DFT results

According to PBEsol, Pd3Al in Pm-3m has a formation energy from the elements of -0.62 eV atom⁻¹.

At the PET-OMAD-S (machine-learned potential) level, the indium aluminum phosphide In₆AlP₇ in R3m, no. 160 shows a formation energy from the elements of -0.24 eV atom⁻¹.